C4H5AsO4S (P-1) | rVV10 | lowest zone-center optical phonon frequency (negative if imaginary) 34.61 1/cm
HoInSe2 (R-3m) | r2SCAN+SOC | density of states within about 0.2 eV of the Fermi energy 0.579 states/eV per atom | largest atomic spin magnetic moment 3.700 μB | maximum magnitude of the site-projected orbital moment 1.012 μB
rhombohedral LaYScAlO$_6$ (#146) | DFT (r2SCAN) (remark: doubtful) | effective mass of electrons 1.37 m0
cubic MnRuZnGa (#216), noncollinear tetrahedral spin configuration | DFT-PBEsol | average nearest-neighbour interatomic distance 2.575 Å